Calculated properties

Formula  Case  Functional  Remark  Optical dielectric constant along the a axis  High-frequency dielectric constant along b  Electronic (ion-clamped) permittivity along c
MgO in the rock-salt structure with Be occupying 2 of the 16 Mg sites in the cell  (001)-oriented film, +1% biaxial epitaxial strain, one SQS supercell, P1 symmetry, apc ≤ bpc  PBEsol  the same calculation in PBEsol on the r2SCAN+rVV10 structure missed its lab check  3.21  3.23  3.19
rutile-type TiO2 with 1 substitutional Pb on the Ti sublattice and 1 vacancy on the O sublattice per 12-formula-unit cell  zero-stress geometry in Pm, lowest-energy atomic arrangement found, directions of the perfect rutile cell, taking a ≤ b  PBEsol on r2SCAN+rVV10 geometries  this method missed its lab check; the rutile cell is partly reconstructed; the rutile cell can't hold a distortion that may lower it  6.82  6.82  7.85
CaZrO3 perovskite  (111) layer biaxially strained by -2%, P21/c space group, pseudocubic axes a, b, c sorted from shortest to longest  LDA  the same calculation in PBEsol on the r2SCAN+rVV10 structure missed its lab check  4.62  4.74  4.74
CaHfO3 perovskite  (001) epilayer with -2% biaxial strain, sp. gr. P21/m, pseudocubic a ≤ b  LDA  the same calculation in PBEsol on the r2SCAN+rVV10 structure missed its lab check  4.51  4.41  4.54
(100)-oriented TiO2/ZrO2 superlattice in the rutile structure  alternating 5 and 1 cation layers, zero stress, space group P2, axes of the ideal rutile cell  LDA  the same calculation in PBEsol on the r2SCAN+rVV10 structure missed its lab check; the rutile cell can't hold a distortion that may lower it; its symmetry isn't settled  7.03  7.09  8.23
rutile TiO2 with 1 Ti replaced by Be and 2 interstitial hydrogen in a supercell of 16 formula units  energetically most favorable arrangement found, stress-free (P1), referred to the ideal rutile cell with a ≤ b  LDA  the same calculation in PBEsol on the r2SCAN+rVV10 structure missed its lab check; the rutile cell is partly reconstructed; the rutile cell can't hold a distortion that may lower it  6.74  6.82  7.88
rutile modification of TiO2  (001) epilayer with +0.5% strain along both in-plane directions, space group P42/mnm, axes as in undistorted rutile, ordered a ≤ b  LDA  the same calculation in PBEsol on the r2SCAN+rVV10 structure missed its lab check  7.38  7.38  8.91
perovskite SrHfO3 with 2 Sc for Hf and 1 O vacancy in 8 formula units  lowest arrangement found, stress-free, space group Pm, pseudocubic axes a ≤ b ≤ c  PBEsol on r2SCAN+rVV10 geometries  this method missed its lab check  4.36  4.39  4.41
(111) superlattice composed of the perovskites SrTiO3 and SrSnO3  alternating 3 and 1 cation layers, zero stress, space group C2/m, pseudocubic axes with a ≤ b ≤ c  LDA  the same calculation in PBEsol on the r2SCAN+rVV10 structure missed its lab check; its symmetry isn't settled  5.58  5.57  5.57
perovskite SrTiO3 supercell of 4 formula units with 1 Ti replaced by Mg and another 2 by Ta  most favorable arrangement found, cell and ions relaxed, space group P-1, referred to pseudo-cubic axes a ≤ b ≤ c  PBEsol on r2SCAN+rVV10 geometries  this method missed its lab check; its symmetry isn't settled  4.96  4.96  5.04
Sn-doped rutile TiO2 (1 Sn replacing Ti in 8 formula units)  (001) epilayer with +2% strain along both in-plane directions, space group P-1, axes as in undistorted rutile, ordered a ≤ b  LDA  the same calculation in PBEsol on the r2SCAN+rVV10 structure missed its lab check  6.53  6.55  8.04
rutile TiO2 with 1 Ti replaced by Zn and 2 interstitial hydrogen in a supercell of 8 formula units  stress-free Cm structure, most stable atomic arrangement found, ideal rutile cell setting (a ≤ b)  PBEsol on r2SCAN+rVV10 geometries  this method missed its lab check  6.30  6.35  7.37